PBE0-D3(BJ) on r²SCAN+rVV10 geometries predicts that one N2 molecule in a-La2Si2O7 (remark: not checked against measurements; a learned potential made the glass; in some cells a lower path may be missing, or what the saddle joins is unconfirmed, or the top is approximate, as no saddle converged, or a lower site may be missing, or the barrier is only a lower bound for its path, or one of the path's saddles is unconfirmed, so the barrier may be too low) has a diffusion energy barrier ΔE_diff (top of the easiest pathway through the glass, with the lowest-energy site as zero), median value for 5 cells of 1.95 eV. r²SCAN+rVV10 gives one He atom in a-TiSi2O6 (at one cell's bottleneck, in a ring of 3 Ti, 3 Si and 6 O atoms, centred 2.26 Å from the nearest atom of the undisturbed glass, closest contact He to O 2.40 Å) (remark: not checked against measurements; a learned potential made the glass; counted from a lower form of the glass) a percolation barrier for diffusion through the glass, measured from the deepest site of 0.29 eV. r²SCAN+rVV10 gives one Kr atom in a-Al2SiO5 (at one cell's bottleneck, in a ring of 3 Al, 3 Si and 6 O atoms, centred 2.19 Å from the nearest atom of the undisturbed glass, closest contact Kr to O 2.56 Å) (remark: not checked against measurements; a learned potential made the glass; bonds of the glass change; counted from a lower form of the glass) a percolation barrier for diffusion through the glass, measured from the deepest site of 2.56 eV. rev-vdW-DF2 on r²SCAN+rVV10 geometries predicts that one Ar atom in amorphous Ta3N5 (at one cell's bottleneck, in a ring of 5 Ta and 5 N atoms, centred 1.78 Å from the nearest atom of the undisturbed glass, closest contact Ar to N 2.44 Å) (remark: not checked against measurements; a learned potential made the glass; bonds of the glass change; a lower path may be missing; counted from a lower form of the glass) has a percolation barrier for diffusion through the glass, measured from the deepest site of 3.92 eV.